Calculations on a (100)-oriented surface of tetragonal Ba2 Cl1 In1 O3 [No. 129] (d_slab = 10.5 Å) with r2SCAN yield an electron affinity of 2.6 eV.
With PBEsol+DMFT, we obtain for a (100)-oriented surface of tetragonal C1 Cr2 La2 Si2 [No. 139] (d_slab = 4.0 Å) a largest lasting moment of a d shell in the paramagnet of 3.530 μB and a largest instantaneous moment of a d shell of 3.752 μB.
With PBEsol, we obtain for a (100)-oriented surface of tetragonal Ag1 Bi1 Cl6 Rb2 [No. 87] (d_slab = 11.0 Å) an ionization potential of 5.7 eV.
With PET-OMat-S (machine-learned potential), we obtain for monoclinic Ag5 Au3 Ca2 In4 Mg2 [No. 8] a formation energy of -0.3 eV/atom.
Calculations on a sheet of InGaS2 [P63mc] (2 layers) with PBEsol+D3(BJ) (remark: doubtful) yield an electron affinity of 5.0 eV.
Calculations on Si_{Fe}^{0} in cubic Fe8 Mn3 Si5 [No. 221] (32 atoms per supercell) with optB86b-vdW yield a density of states within about 0.4 eV of the Fermi level of 0.652 states/eV per atom, a spin polarisation near the Fermi level of 74.90 %, a net spin moment of the cell of 20 μB and a largest spin moment on one atom of 2.616 μB.
With HSE06, we obtain for a (101)-oriented surface of tetragonal Ca3 Ga2 O6 [No. 139] (d_slab = 7.4 Å) an electron affinity of 2.8 eV.
With PBEsol+DMFT, we obtain for the (110) surface of Sn2MnTe4 [C2/m] (11.7 Å film) a largest lasting moment of a d shell in the paramagnet of 3.848 μB and a largest instantaneous moment of a d shell of 3.954 μB.
Calculations on the (110) surface of BaPo [Fm-3m] (7.5 Å film) with r2SCAN+D4+SOC yield an electron affinity of 2.6 eV.
With CAM-B3LYP, we obtain for Ga5Al3P5As3 [Pm] a calculated widest gap near the Fermi level of 3.716 eV and a calculated gap between filled and empty levels of 3.716 eV.
Calculations on Se substituting for S in BeAg2GeS4 [I-4] (5% Se) with TPSSh yield a calculated widest gap near the Fermi level of 2.352 eV and a calculated gap between filled and empty levels of 2.352 eV.
Calculations on YSc3GaN5 [Imm2] with GW (G0W0@r2SCAN) yield a calculated band gap of 1.4 eV.
Calculations on rhombohedral C1 Ge5 Pb2 Si4 [No. 146] with r2SCAN yield a formation energy of 0.3 eV/atom.
Calculations on a (11-20)-oriented surface of rhombohedral Sc2 Se1 Si1 [No. 166] (d_slab = 7.6 Å) with PET-OMAD-S (machine-learned potential) yield a surface energy of 1.4 J/m2.
With r2SCAN, we obtain for Si_{Mo}^{0} in orthorhombic Mo1 Si3 Ti4 [No. 65] (32 atoms per supercell) a density of states within about 0.4 eV of the Fermi level of 0.704 states/eV per atom.
With HSEsol, we obtain for Si_{Sb} (4-fold site) in orthorhombic Ag4 Bi1 Sb3 Sr2 [No. 21] (1 out of 9) a density of states within about 0.4 eV of the Fermi level of 0.225 states/eV per atom.
Calculations on the (001) surface of Ag2ClF2 [Fddd] (7.1 Å film) with r2SCAN yield a mean distance to the nearest neighbour of 2.234 Å, a distance between the film's outermost nuclei of 6.411 Å and a shortest distance between two atoms of 2.104 Å.
Calculations on a (100)-oriented surface of tetragonal Mn1 Pt2 Ta1 [No. 139] (d_slab = 5.8 Å) with PET-OMat-S (machine-learned potential) yield a surface energy of 2.2 J/m2.
With HSE06, we obtain for Po_{i}^{0} in trigonal Bi2 Pb2 Po2 S3 [No. 164] (36 atoms per supercell) a calculated widest gap near the Fermi level of 0.342 eV and a calculated gap between filled and empty levels of 0.000 eV.
With HSE06, we obtain for Zn_{Mg}^{0} in tetragonal Ag5 Mg1 Zn2 [No. 140] (pure-element reservoirs, 32-atom supercell) (remark: doubtful: it includes the strain energy of another functional's geometry) a formation energy of 0.3 eV.
With HSEsol, we obtain for a (110)-oriented surface of tetragonal In1 Ru2 Ta1 [No. 123] (d_slab = 6.7 Å) a calculated band gap of 0.0 eV.
With r2SCAN, we obtain for Bi_{Mo} (3-fold site) in trigonal C1 Hf1 Mo1 N1 [No. 157] (1 out of 9) a density of states within about 0.4 eV of the Fermi level of 0.301 states/eV per atom.
With HSE06, we obtain for Mo_{Gd} (site 2 of 2) in cubic Gd2 O3 [No. 206] (1 out of 16) a calculated gap between filled and empty levels of 2.457 eV, a net spin moment of the cell of 108 μB and a largest spin moment on one atom of 6.933 μB.
Calculations on orthorhombic O8 Ti3 V1 [No. 71] with HSE06 yield a calculated band gap of 2.3 eV.
With HSEsol, we obtain for monoclinic Mg1 S1 Se1 Zn1 [No. 6] a calculated band gap of 3.0 eV.
Calculations on tetragonal Cu1 Gd2 O4 [No. 139] with HSE06 yield a magnetic moment of 2.0 μB/atom.
Calculations on Rh7Al3 [C2/m] with AM05 (remark: doubtful: it includes the strain energy of another functional's geometry) yield a formation energy of -0.6 eV/atom.
With r2SCAN, we obtain for Cl_{Te} in hexagonal N2 Te1 Zr2 [No. 194] (1 out of 6) a substitution energy of -1.5 eV.
With PBEsol, we obtain for a (10-11)-oriented surface of rhombohedral Ga1 Sb1 [No. 166] (d_slab = 11.1 Å) a density of states within about 0.2 eV of the Fermi level of 0.421 states/eV per atom.
Calculations on Zr_{I} in orthorhombic F2 I1 K1 O2 [No. 29] (1 out of 4) with PBEsol yield a net spin moment of the cell of 1 μB and a largest spin moment on one atom of 0.175 μB.
Calculations on Co_{Ni} in hexagonal Ni3N (1 out of 18) with r2SCAN yield a lattice constant a of 4.565 Å, a lattice constant c of 4.249 Å, a mean distance from the doped site to its 2 nearest neighbours of 1.808 Å and a change in volume per atom of -0.224 %.
With mBEEF, we obtain for B2 PdAl [Pm-3m] a density of states within about 0.4 eV of the Fermi level of 0.321 states/eV per atom.